We ran RPBE ΔSCF on r²SCAN+rVV10 geometries on a surface Cu atom (bonded to 8 Cu, and to N of the adsorbate; 0.1 Å above the adsorbate-free surface's top heavy atom) beside reacted N2O (split into N2 (on Cu) and O (on Cu)) on uncovered (100) face of copper (areal coverage of 0.99 per square nanometer) (remark: other products may be lower) and found that its Cu 2p3/2 binding energy (referenced to the Fermi level, calibrated to one measured line) is 932.82 eV and its XPS chemical shift of Cu 2p3/2 from the substrate component is 0.01 eV.

We ran r²SCAN ΔSCF on r²SCAN+rVV10 geometries on a surface Cu atom (bonded to H and O; 0.8 Å below the adsorbate-free surface's top heavy atom) beside reacted trisilylamine (split into H8NSi3 (on Cu and O) and H (on Cu)) on bare Cu2O(111) (coverage 0.81 per nm²) (remark: its lab check passed, but had no case like this; another termination may be more stable; the surface is metastable, as it has a lower form; its calibration, in a metal, may not carry over; other products may be lower; less sure for a transition metal in a compound) and found that its Cu 2p3/2 BE (vs. E_vac of the adsorbate-free surface, one-point calibration to experiment) is 937.52 eV.